Computed values

Formula & Space group & Theory & Mean distance from the Te site to its 2 nearest neighbours [Å] \\
\hline
P2Te3 & P21/c, #14 & PBE+D3(BJ) & 2.619 \\